Computed values

Within HSE06+D3, GaAlTe2 in R3m is found to have a calculated E_gap of 1.01 eV. Ta8W7Au6 in C2/m was studied in r²SCAN, where its calculated E_gap equals 0.00 eV. Within r²SCAN, V5O12 in P-1 is found to have a calculated E_gap of 0.08 eV. C12As4N12BrF31 in P1 was studied in HSE06+D3, where its calculated E_gap equals 4.84 eV.